First-principles data

## Y₆RuSb₂ [P6̄2m], V_{Y}⁰ (12-fold site), 27-atom cell
HSE06 hybrid DFT results
density of states within about 0.4 eV of the Fermi level: 0.665 states/eV per atom

## AlNbCN [P3m1], Cl substituting for C, 1 in 9
HSE06 hybrid DFT results
density of states within about 0.4 eV of the Fermi level: 0.211 states/eV per atom

## Sr2AgZn [P4/mmm], neutral Ag interstitial, 32-atom cell
HSE06 hybrid DFT results
density of states within about 0.4 eV of the Fermi level: 0.609 states/eV per atom

## Ca₂AgIn₈ [P4/mmm], V_{Ca}⁰, 33-atom cell
HISS results
density of states within about 0.4 eV of the Fermi level: 0.360 states/eV per atom